r2SCAN run on CrFe2NPt (space group P4/mmm) finished: formation energy = -0.32 eV per atom
r2SCAN run on MgMn3Pd12 (space group P4/mmm) finished: formation energy = -0.39 eV per atom
r2SCAN run on Lu6O17Si4 (space group P2/c) finished: formation energy = -3.56 eV per atom
r²SCAN+rVV10 run on Ba6BiAs2Cl3 (space group C2/m) finished: formation energy = -1.96 eV per atom